According to r2SCAN+rVV10, perovskite SrTiO3 with 1 Ba for Sr in 4 formula units ((111) film clamped to the lattice of SrRuO3, space group Pm) (remark: not checked against measurements; for one orientation of the dopants) has an average bond length dav of Ba of 2.792 Å, a d_min of Ba bonds of 2.741 Å, an effective CN of Ba atoms of 12.0, a largest Ba displacement magnitude u_max from ideal positions of 0.05 Å, an average bond length dav of Sr of 2.759 Å and a d_min of Sr bonds of 2.694 Å.

According to r2SCAN+rVV10, BaSnO₃ perovskite (stress-free, space group Pm-3m) (remark: not checked against measurements) has an average bond length dav of Ba of 2.914 Å, a d_min of Ba bonds of 2.914 Å, an effective CN of Ba atoms of 12.0, a largest Ba displacement magnitude u_max from ideal positions of 0.00 Å, an average bond length dav of Sn of 2.060 Å and a d_min of Sn bonds of 2.060 Å.